DFT results

compound  space group  case  theory  remark  result
O vacancy with added 2 H near the interface of amorphous SiO2 on amorphous InGaZnO4 (model 2)  -  5.7 Å into the amorphous SiO2 from interface 1  HISS  one site in one model; not checked against measurements  energy released on binding 2 free H atoms at constant charge 0 5.38 eV; E_bind(2 H) referenced to free atoms, positive for binding, at EF = EC of a-InGaZnO4 5.38 eV
Pt6 cluster adsorbed on graphene  -  lowest flat-lying form  r2SCAN+rVV10  the flat form isn't level  closest Pt···Pt contact within the cluster 2.49 angstrom; d_min to surface C 2.39 angstrom; qB(cluster) 0.05 e; cluster net spin magnetic moment from Hirshfeld analysis 5.7 Bohr magnetons; cluster–substrate binding energy excluding the relaxation of the detached cluster (positive = bound) 1.52 eV
the reaction cyclo[CH2CH2CH2CH2CH2CH2]* → cyclo[CH2CH2CH2CH2CH2CH]* + H* on Cu(111)  -  -  harmonic transition-state theory on optB88-vdW//rev-vdW-DF2  the same calculation in rev-vdW-DF2 missed its lab check on barriers  log10 of the forward rate constant in s⁻¹ at 200 °C -2.5; log10 of the forward rate constant in s⁻¹ at 300 °C 0.0; log10 of the forward rate constant in s⁻¹ at 400 °C 1.9; log10 kb (s⁻¹ per site, unit coverages) at 300 °C 8.8; log₁₀ of the surface reaction probability per collision from the gas phase at 300 °C -9.7
SiGe:Al (F-43m, N_Al = 8.7×10²⁰ cm⁻³, 3.7% of Si sites)  -  ordered alloy, periodic array of neutral dopants, at the undoped r2SCAN lattice, no spin-orbit coupling  HSE06 on r2SCAN geometries  not checked against measurements  cell volume times rms matrix element of the dopant potential between valence states separated by 0.65 Å⁻¹ and lying 0.43 eV from the band edge 47 eV Å³
single gas-phase pair of neutral N and Tl atoms  -  lowest electronic state found, positive if the Tl end is positive  scalar-relativistic r2SCAN  -  electric dipole moment μ(r = 0.2 Å) 0.46 D; electric dipole moment μ(r = 0.25 Å) 1.47 D; electric dipole moment μ(r = 0.3 Å) 1.09 D; electric dipole moment μ(r = 0.35 Å) 0.23 D; electric dipole moment μ(r = 0.4 Å) -0.86 D; electric dipole moment μ(r = 0.45 Å) -2.03 D
InSb  F-43m  antiphase boundary on (110), after sliding sideways from the ideal structure, under 2% compressive biaxial strain in the plane  PBEsol on r2SCAN geometries  not checked against measurements  fault energy per unit area 200 mJ/m²
bare W(110)  -  ordered monolayer of the phosphonic acid C2H7O3P (R-PO(OH)2 → RPO3H* + ½ H2, R = ethyl), 4.04 molecules per nm², 2 per cell  rev-vdW-DF2  -  average number of bonds between adsorbate and surface, Nb 3 per molecule; average adsorbate–substrate bond length d(O–W) 2.28 angstrom
amorphous form of InGaZnO4  -  O atom (bonded to 1 In, 2 Ga and 1 Zn; 3.13 Å from the defect) at an O vacancy (charge 0; the missing O was bonded to 3 In and 1 Ga; nearest metals In at 1.8 Å, In at 2.0 Å, In at 2.2 Å, Ga at 2.4 Å and Ga at 3.3 Å)  r2SCAN meta-GGA  such values missed their lab check; a learned potential made the glass  ¹⁷O quadrupole coupling C_Q (eQV_zz/h) 2.34 MHz; asymmetry parameter of the nuclear quadrupole interaction 0.28
the gas-phase dissociative electron attachment e⁻ + RuF3(OH) → RuF3 + OH⁻  -  -  B2GP-PLYP-D3(BJ)//ωB97X-D3(BJ)  not checked against measurements; a ground state's spin is unsure  0 K thermochemical limit for the reaction 1.02 eV
MgO  Fm-3m  Cl on O's site, charge +1, no free-carrier scattering, 1e20 defects/cm³  r2SCAN + T-matrix and Boltzmann transport  this method missed its lab check on dopants that give free carriers  average defect scattering rate of 2 THz phonons from mass contrast alone 0.057 ns⁻¹; average defect scattering rate of 3 THz phonons from mass contrast alone 0.31 ns⁻¹; average defect scattering rate of 4 THz phonons from mass contrast alone 1.1 ns⁻¹; average defect scattering rate of 6 THz phonons from mass contrast alone 7.6 ns⁻¹; average defect scattering rate of 8 THz phonons from mass contrast alone 20 ns⁻¹; average defect scattering rate of 12 THz phonons from mass contrast alone 19 ns⁻¹
clean (10-10) surface of wurtzite ZnO  -  N atom (in C9H24HfN3; bonded to 2 C and Hf) of the adsorbed product of the step Hf(NEtMe)4 → Hf(NEtMe)3* + NEtMe*, coverage 0.75 per nm²  PBEsol ΔSCF on r2SCAN+rVV10 geometries  not checked against measurements; the product may have lower forms  N 1s core-electron binding energy (CEBE) relative to that of N with 2 C and one Hf as bonded neighbors in the free TEMAH molecule 0.04 eV
H interstitial near the amorphous Al2O3/amorphous SiO2 interface  -  3.5 Å into the amorphous SiO2 from interface 2, bonded to 1 O at charge +1, bonded to 2 Al at charge -1  TASK  one site in one model; a metastable level in HSE06; its depth differs with its charge; the same calculation in HSE06 missed its lab check  ε(0/-1) − E_VBM, a-Al2O3 1.57 eV
Ni2In3  No. 164  -  r2SCAN meta-GGA  not checked against measurements  a-axis Drude plasma energy squared 30.7 eV²; squared Drude plasma frequency (ħω_p)² along c 18.8 eV²
OH-covered bixbyite In2O3(111), bridging OH site density 3.4 per nm²  -  reaction O-H* + GaEt3 → O-GaEt2* + C2H6 (first ligand exchange), 1.78 nm² cell  HSE06-D3(BJ)//r2SCAN+rVV10  r2SCAN+rVV10 missed its lab check on barriers  activation barrier relative to the adsorbed state 0.96 eV; relative energy of the transition state (zero = separated reactants) -0.73 eV; reverse barrier from the adsorbed products 1.85 eV; overall barrier height, largest energy difference between any state and a later, higher one, counting desorption 0.96 eV
beta-Si3N4  No. 176  Fe substituting for Si (FeSi), charge -1, spin 5/2, about Cs symmetry, nucleus: Si with 4 N at 1.68 to 1.74 Å, 3.07 Å from the atom with the most spin  HSE06 hybrid DFT  -  N↑ − N↓ in the atom's Voronoi cell 0.013 electrons; site-projected net spin of s character (PAW sphere) 0.001 electrons; spin-up minus spin-down p occupation in the atom's PAW sphere 0.004 electrons; atomic d spin population ρd (PAW sphere) 0.005 electrons
the gas-phase dissociative electron attachment e⁻ + BMe2(NHMe) → BMe(NHMe)⁻ + CH3  -  -  PBE0-D3(BJ)//ωB97X-D3(BJ)  not checked against measurements  0 K thermochemical limit for the reaction 4.31 eV
decomposition of surface-bound CH2CH to surface-bound C2H2 and hydrogen adatom on Rh(111)  -  -  rev-vdW-DF2  -  C-H bond length in the transition state (breaking bond) 1.50 angstrom; absolute value of the transition-state imaginary frequency, frozen slab 757 cm-1; net charge on the adsorbate at the saddle point (Bader partitioning) -0.25 e; ZPE correction to Ea,fwd -0.10 eV
Ti(NMe2)4 adsorbed on hydroxylated bixbyite Y2O3(111), with 3.1 bridging OH per nm²  -  coverage 0.52 per nm², intact  r2SCAN+rVV10  -  E_def,surf 0.59 eV; adsorbate distortion energy 1.72 eV; interaction energy of the strained adsorbate and surface in the distortion/interaction analysis -4.19 eV; nonlocal dispersion contribution to the adsorption energy -0.93 eV
interstitial H in amorphous In-Zn oxide (In:Zn = 5:1)  -  charge -1, with H bonded to Zn at 1.61 Å, and 2.79 Å from the nearest O  r2SCAN meta-GGA  a learned potential made the glass; this method's wavenumbers just missed their lab check  highest-frequency H vibrational mode (harmonic) 1524 cm-1; Bader charge of H -0.44 e
amorphous multicomponent oxide with In, Ga and Zn cations in a mole ratio of 2:2:1  -  Ga atom (bonded to 5 O; 3.00 Å from the defect) at interstitial H (charge -1; as H on metal; nearest metals Ga at 1.7 Å, Zn at 1.8 Å, Zn at 2.7 Å, Ga at 3.0 Å and Ga at 3.1 Å)  r2SCAN meta-GGA  not checked against measurements; a learned potential made the glass; usually not the lowest form at this charge; without the cell's charged background, about 0.2 eV higher per unit of positive charge; with the core hole its sign may differ  initial-state chemical shift of the Ga 1s binding energy from its mean in the defect-free film -0.05 eV; Ga 1s BE shift (initial state only, same atom, defective minus pristine) -0.05 eV
zinc-blende GaP  F-43m  vanadium (V, which isn't a vacancy) on Ga's site, with the pure elements as reservoirs  r2SCAN with HSE06 band edges  not checked against measurements  defect formation energy at mid-gap 0.63 eV; favored charge state for the Fermi level at the gap center 0.00 e
H-passivated Si(100)-2×1 surface with H–Si–Si–H dimers  -  ordered monolayer of the alkene C12H7F17 (Si-H* + R-CH=CH2 → Si-CH2CH2R*, R = 1H,1H,2H,2H-perfluorodecyl), 3.38 molecules per nm², 2 per cell  rev-vdW-DF2  not checked against measurements  ΔE_rxn per molecule (vs uncoated surface + gas, negative if favourable) -2.13 eV; area-normalized reaction energy with respect to the uncoated substrate and the vapor (negative values favorable) -7.2 eV/nm²
aqueous conversion of [Ga(NH3)2(OH)(H2O)3]²⁺ (octahedral, singlet) to [Ga(NH3)2(OH)(H2O)2]²⁺ (trigonal bipyramidal, singlet)  -  balanced by liquid water  ωB97M-V/SMD//B3LYP-D4 with 12 explicit outer waters and a learned potential's vibrations  not checked against measurements; unsure by about 10 kJ/mol  ΔG° at 25 °C 13.0 kJ/mol
lone copper (Cu) atom on free-standing pristine monolayer h-BN, lattice stretched 4% in both in-plane directions  -  -  r2SCAN+rVV10  this method missed its lab check  E_sheet + E_free atom − E_sheet+atom at the most stable site 0.67 eV; ETS (through-sheet penetration, free atom = 0) 4.43 eV; energy relative to bulk Cu at its deepest site 3.47 eV; E_f of the penetration transition state (μ_Cu = bulk Cu) 8.57 eV